Calculated properties

DD-PBE0 on HSE06 geometries run on cubic Y2O3, Al_Y–Al_Y center, charge +1, spin 1/2, on the Y site with 6 O at a mean 2.28 Å and the Y site with 6 O at a mean 2.28 Å, about C1 symmetry, nucleus: Y with 6 O at 2.21 to 2.50 Å, 2.5 Å from the atom with the most spin, mean of 2 alike (remark: a lower, rearranged state exists) finished: spin density integrated over the atom's Voronoi cell = -0.005 electrons
rev-vdW-DF2 run on bilayer of BiTeCl (Te-Bi-Cl from the bottom) on BiTeCl (Cl-Bi-Te from the bottom) sliding from AcB CaB to AcB AbC stacking, registry given bottom first, anions in caps (remark: not checked against measurements) finished: lattice parameter fixed to that of the isolated monolayer = 4.250 Å, change in electrostatic potential difference across the slab (vacuum above minus vacuum below) = 86.7 mV, switchable P_2D (half the absolute change in vertical dipole per area) = 0.384 pC/m, monolayer C11^2D = 30.3 N/m, monolayer C12^2D = 7.5 N/m
r²SCAN+rVV10//rev-vdW-DF2 run on (CH3)3CNH2 adsorbed on Ru(0001) precovered with 3.1 Me-amd per nm², 1.59 nm² cell, Me-amd: N,N'-dimethylacetamidinate (remark: the same calculation in rev-vdW-DF2 missed its lab check on clean surfaces) finished: E_ad (negative = bound) = -0.43 eV
DFT-r2SCAN run on monoclinic ZrO2 [P21/c, #14], Nb_Zr–F_O center, global-minimum configuration found for each charge state (remark: not checked against measurements) finished: (0/+1) defect level above the top of the valence band = 3.39 eV, dε(+1/0)/dP, referenced to the VBM = 27 meV/GPa, rate of change with pressure of E_C − E_T for the (+1/0) level = -26 meV/GPa
HISS run on Hf_Si substitutional defect near the interface of Hf0.5Zr0.5O2(100) in its orthorhombic phase on amorphous SiO2, layer: amorphous SiO2, distance from interface 2: 2.1 Å, bonded atoms: 4 O (remark: one site in one model; shallow levels aren't counted; includes a wider rearrangement of the stack; a more oxidized form may be more stable; its depth differs with its charge) finished: most stable charge state for E_F at the valence band maximum of orthorhombic Hf0.5Zr0.5O2 = 4 e, favored charge state at E_F = E_C of orthorhombic Hf0.5Zr0.5O2 = 0.00 e
rev-vdW-DF2 run on OH-terminated α-cristobalite SiO2(101) with 4.9 single Si-OH groups per nm², band of the Si-O stretch of O bonded to Ir and Si (one mode per cell) at the reacting site after the step O-H* + Ir(MeCp)(chd) → O-Ir(chd)* + MeCpH (chd = 1,3-cyclohexadiene), 1.6 nm² per periodic cell (remark: such values missed their lab check in r2SCAN+rVV10; the product may have lower forms) finished: ω_harm = 925 cm^-1
RPBE on r²SCAN geometries run on Ti5Si3 [P63/mcm], Rh migration by the vacancy mechanism, on Ti's site, paired with a vacancy of Ti (remark: the same calculation in r2SCAN missed its lab check) finished: activation energy of diffusion at a fixed vacancy concentration = 2.32 eV
ωB97M-V/SMD//B3LYP-D4 run on the first intermediate in the aqueous cleavage of the Hf-O bond of Hf(OH)3-OY(OH)2(H2O) (a cluster model of doped or mixed HfO2) by H3PO4, 3 further explicit waters, etchant at 1 mol/L, a path on which the metal first binds the new group; at this point: with the bond whole and a new group other than water on the metal finished: Hf(central)–O(leaving) Wiberg index = 0.48, intrinsic atomic orbital partial charge on the central hafnium atom = 1.72 e, q_IAO(leaving O) = -0.81 e
LAK on r²SCAN geometries run on amorphous In-Zn-O with In:Zn = 1:3, In atom (bonded to 4 O; 3.95 Å from the defect) at interstitial H (charge -1; as H on metal; nearest metals Zn at 1.6 Å, Zn at 1.9 Å, In at 2.2 Å, Zn at 3.0 Å and Zn at 3.1 Å) (remark: such values missed their lab check, which had only other elements; a learned potential made the glass; usually not the lowest form at this charge; the sign means little, as η is near 1) finished: ¹¹⁵In nuclear quadrupole coupling constant (C_Q) = 186 MHz
rev-vdW-DF2 run on reaction 1/4 ZrSi2(s) + SiH3Cl(g) → 3/2 Si(s) + 1/4 ZrCl4(g) + 3/2 H2(g) (remark: this method missed its lab check, putting depositions too far uphill) finished: electronic contribution to the reaction energy = -0.36 eV, reaction free energy at 200 °C with each gas at 1 bar = -0.72 eV, reaction free energy at 300 °C with each gas at 1 bar = -0.78 eV, reaction free energy at 400 °C with each gas at 1 bar = -0.85 eV
DD-PBE0 on HSE06 geometries run on monoclinic HfO2 [P21/c], S on O's site next to Ta on Hf's site, charge -1, spin 1, on the O site with 3 Hf at a mean 2.08 Å, about C1 symmetry, nucleus: S with 1 Ta at 2.33 Å, 3 Hf at 2.37 to 3.07 Å and 1 O at 2.68 Å, part of the defect, 2.33 Å from the atom with the most spin finished: C_Q(³³S) = -6.90 MHz, spin density integrated over the atom's Voronoi cell = 0.059 electrons
LAK on r²SCAN geometries run on amorphous Ga-Zn-O with Ga:Zn = 2:1, Zn atom (neighbours O at 1.96, 2.01, 2.11, 2.15 and 2.30 Å; nearest metal Ga at 2.86 Å; 4.2 Å from the defect) at an O vacancy holding one H (charge 0; as H on metal; the missing O was bonded to 2 Ga and 1 Zn; nearest metals Ga at 1.8 Å, Ga at 1.9 Å, Zn at 3.3 Å, Ga at 3.3 Å and Ga at 3.3 Å) (remark: not checked against measurements; a learned potential made the glass; the structure isn't a minimum in HSE06; it may ionize in a larger cell; the isotropic part lacks core polarization; this form is never the stable one in HSE06) finished: isotropic HFCC of ⁶⁷Zn = 11.6 MHz, smallest-magnitude principal component of the zinc-67 hyperfine interaction = 11.1 MHz, principal value of A(⁶⁷Zn) with the second-largest magnitude = 11.4 MHz, ⁶⁷Zn HFC tensor principal value of greatest magnitude = 12.3 MHz
PBE0-D3(BJ)//ωB97X-D3(BJ) run on exchange reaction RhH(CO)4(g) + Zn(C2H5)2(g) → Rh(C2H5)(CO)4(g) + ZnH(C2H5)(g) (remark: not checked against measurements) finished: 298 K reaction enthalpy = 43.6 kJ/mol
HISS run on beta-Si3N4, H_i–Ge_Si center, total magnetization (μB): 1 for q = -2, 0 for q = -3, metastable minimum for q = -3 (remark: it has rearranged away from the named sites; one charge is never the lowest (negative U); the pair isn't bound at some charges; such values missed their lab check) finished: emission linewidth at 0 K for hole capture by the -3 charge state = 0.61 eV
r²SCAN on HSE06 geometries run on 4H-SiC [P63mc], Sc on Si's site next to interstitial O, 4H polytype, charge 0, spin 1/2, on the quasi-cubic site of Si, about Cs symmetry, nucleus: C with 3 Si at 1.82 to 1.84 Å and 1 Sc at 2.11 Å, 3.18 Å from the atom with the most spin finished: spin density integrated over the atom's Voronoi cell = 0.030 electrons
rev-vdW-DF2 run on SiCl3OH* → SiCl2OH* + Cl* on O-precovered, Si-terminated Mo3Si(110) (11.8 O/nm²), slab cell with a surface area of 1.35 nm² (remark: not checked against measurements; the surface itself rearranges; it may split as it lands; the layer rearranges into a lower form than its reference; the layer has a lower arrangement that the search missed) finished: reaction energy at infinite separation of the adsorbed species = 0.11 eV
r²SCAN-D4//ωB97X-D3(BJ) run on product complex formed when MoCl5 exchanges ligands with Al(N(CH3)2)3 in the gas phase, giving Mo(N(CH3)2)Cl4 and Al(N(CH3)2)2Cl, doublet state (remark: not checked against measurements) finished: enthalpy minus the summed enthalpies of the isolated reactants, all at 298 K = -232.7 kJ/mol
DFT-HSE06 run on α-Al2O3, Zn_Al–Ge_Al center, charge -1, spin 1/2, about C3 symmetry, nucleus: Ge with 6 O at 1.99 to 2.07 Å, part of the defect and with the most spin (remark: this charge is never the stable one; the isotropic part lacks core polarization) finished: isotropic ⁷³Ge hyperfine constant = -1574 MHz, ⁷³Ge anisotropic hf coupling A_aniso (A∥ = A_iso + 2A_aniso) = -3.29 MHz
DD-PBE0 on HSE06 geometries run on wurtzite GaN [P63mc], Ag on Ga's site, charge +1, spin 3/2, about C3v symmetry, nucleus: Ga with 4 N at 1.93 to 1.96 Å, 3.24 Å from the atom with the most spin, mean of 3 alike finished: e²qQ/h for ⁶⁹Ga = 11.5 MHz, spin density integrated over the atom's Voronoi cell = 0.000 electrons
DFT-HSE06 run on beta-Ga2O3 [C2/m, #12], Zn_Ga–Cl_O center, charge state +1, S = 1/2, at the Ga site coordinated by 4 O (mean bond length 1.84 Å) and the O site coordinated by 3 Ga (mean bond length 1.91 Å), approximately C1 symmetry finished: summed spin population Σρ(Cl) = 0.00 electrons, summed spin population Σρ(Ga) = -0.02 electrons, summed spin population Σρ(O) = 1.02 electrons, summed spin population Σρ(Zn) = 0.00 electrons
r²SCAN molecular dynamics run on (100)-oriented aluminum with 9.4 × 10¹⁴ fluorine atoms/cm² added to its bare surface, recoil ejection of AlF from the surface, outward-normal kick to AlF (4× Al-F surface bonds, Al at −2.09 Å relative to the highest atom), 1.27 nm² cell area, 0 K, one trajectory, 10.63 eV recoil, fragment comprising the kicked atoms and ligands that remained bound to them, less any that dissociated (remark: may be off, as the trajectory didn't conserve energy well) finished: peak binding force on the escaping fragment = 6.19 eV/Å, upward displacement of the departing fragment at the peak retarding force = 0.78 Å
ωB97M-V//ωB97X-D3(BJ) run on entrance-channel complex of the protolysis ZrCl4(g) + (CH3)2NNH2(g) → Zr(CH3N(CH3)NH)Cl3(g) + HCl(g), multiplicity: singlet (remark: not checked against measurements) finished: enthalpy minus the summed enthalpies of the isolated reactants, all at 298 K = -108.9 kJ/mol
r²SCAN on r²SCAN+rVV10 geometries run on amorphous LaAlO3, reaction Al-O + H2O → Al-OH + H-O of one molecule with one Al-O bond, at one 1.76 Å bond picked for a low transition state and for a low product, with the attacked Al bonded to 4 O, and the leaving O to 2 Al and 1 La at angles of 95° and 121° to the bond (remark: not checked against measurements; a learned potential made the glass; other bonds change too; the search is unsure in glasses with a metal; the energy may include a settling of the glass) finished: energy of the pre-reaction complex relative to the gas-phase molecule and the bare glass = -0.16 eV
RPBE on rescaled r²SCAN geometries run on cubic RuAl [Pm-3m, #221], C_i-O_i defect pair, CsCl structure type, 108 lattice sites, pair separation 3.07 Å, no common host nearest neighbours, C with 2 Al and 4 Ru nearest neighbours, O with 2 Al and 2 Ru (remark: not checked against measurements) finished: binding energy (positive for attraction) = -0.249 eV
rev-vdW-DF2 run on transition-state structure for Si diffusing into the Pt(111) slab, Si at 2.1 at./nm², between its strongest binding sites on the surface and within 2.15 Å below it (remark: the saddle leads to a state with a displaced host atom) finished: signed vertical distance of Si above the clean slab's top atoms = 0.93 Å, nearest-neighbor Si–Pt distance = 2.19 Å, net charge on silicon (Bader partitioning) = 1.61 e
RPBE ΔSCF on r²SCAN+rVV10 geometries run on clean Rh(111), Cl atom (bonded to Si, and to Rh of the surface; one of 2 alike) of intact adsorbed SiMeCl3, adsorbed at an areal density of 1.01/nm² (remark: not checked against measurements; at best metastable, as a reacted form is lower) finished: core-level Cl 2p3/2 binding-energy shift (relative to Cl bonded to Si in gaseous SiMeCl3, after adding the adsorbate-free surface's work function) = -1.06 eV
PBEsol on HSE06 geometries run on zinc-blende GaP [F-43m], Cd on Ga's site next to O on P's site, charge -1, spin 1/2, about C3v symmetry, nucleus: Cd with 1 O at 2.43 Å and 3 P at 2.52 Å, part of the defect, 3.49 Å from the atom with the most spin (remark: this charge is never the stable one; probably depends on the cell's size) finished: spin density integrated over the atom's Voronoi cell = 0.049 electrons
DD-r²SCAN run on hexagonal La2O3 [P-3m1, #164], Ni_La defect, total magnetization (μB): 2 for q = -1, 1 for q = -2, metastable minimum for q = -2 (remark: it has rearranged away from the named sites; one vibration describes it poorly; the host also self-traps holes; such barriers missed their lab check, and real ones can be far lower) finished: non-radiative hole-capture barrier by Marcus theory, starting from charge state -2 = 1.29 eV
DFT-r2SCAN run on amorphous In-Ga-O with In:Ga = 1:1, O atom (bonded to 1 In and 2 Ga; 3.28 Å from the defect) at an O vacancy with one H 3.3 Å away (charge -1; as H on metal; the missing O was bonded to 1 In and 2 Ga; the metals nearest to the vacant site are In at 1.5 Å, Ga at 1.7 Å, Ga at 2.7 Å, Ga at 3.5 Å and In at 3.7 Å) (remark: not checked against measurements; a learned potential made the glass; metals trap two of the electrons, and in HSE06 such forms are almost never as stable as charge +1; without the cell's charged background, about 0.2 eV higher per unit of positive charge; with the core hole its sign may differ) finished: O 1s binding energy shift without final-state effects, relative to the O average in the defect-free film = -0.44 eV, initial-state O 1s core-level binding energy shift relative to the same atom in the defect-free structure = 0.02 eV
DFT-HSE06 run on w-AlN, V_N–Sc_Al center, charge +2, spin 1/2, about Cs symmetry, nucleus: Sc with 3 N at 2.01 to 2.06 Å, part of the defect and with the most spin (remark: transition-metal guests' couplings missed their lab check) finished: isotropic component of the ⁴⁵Sc hyperfine interaction = 191 MHz, axial anisotropic part b of the scandium-45 hyperfine tensor (A∥ = a + 2b) = 24.9 MHz
binary-encounter-Bethe (BEB) theory on G0W0 levels//ωB97X-D3(BJ) run on gaseous PFCl2, name: dichlorofluorophosphine (remark: not checked against measurements) finished: Maxwellian electron-impact ionization rate coefficient at T_e = 2 eV = 1.6e-16 m³/s, Maxwellian electron-impact ionization rate coefficient at T_e = 3 eV = 1.6e-15 m³/s, Maxwellian electron-impact ionization rate coefficient at T_e = 5 eV = 1.2e-14 m³/s, Maxwellian electron-impact ionization rate coefficient at T_e = 10 eV = 6.8e-14 m³/s
DFT-PBEsol run on monoclinic (P21/c) Hf0.5Zr0.5O2 with Mg on 3.12% of the cation sites and W on 3.12% of the cation sites, stress-free, one quasi-random Hf15Zr15MgWO64 cell (remark: not checked against measurements) finished: ΔE relative to the polar Pca2_1 phase = -53.5 meV per formula unit